Computed values

Formula & Case & Method & Remark & Gallium 2p3/2 ionisation energy referred to the adsorbate-free surface's vacuum level after calibration against a single measured line [eV] \\
\hline
non-crystalline InGaZnO4 carrying 6.9 OH per nm² of surface & surface Ga atom (bonded to 3 O, and to O of the adsorbate; 1.2 Å below the adsorbate-free surface's top heavy atom) beside intact adsorbed Si(OEt)4, coverage 0.86 × 10¹⁴ cm⁻² & PBEsol ΔSCF on r²SCAN+rVV10 geometries & its lab check passed, but had no case like this; one small patch, and a learned potential made the glass; the surface is metastable, as it has a lower form; partly dissociated, with a bond stretched by over 18%; its calibration, in a metal, may not carry over; a bond of the surface opens & 1122.00 \\